Calculated properties

crystal	system	functional	remark	mean effective coordination number of Sr	mean bond length of Sr [Å]	mean Bader charge of Sr [e]	mean change in the bond vectors far from the dopants [Å]
free-standing rock-salt (Fm-3m) MgO(100) slab with 7 cation layers	1 Sr (on Mg) per 79 Å² 3×3 cell, clean faces, dopants in the first cation layer	r2SCAN+rVV10	not checked against measurements	4.1	2.366	1.56	0.00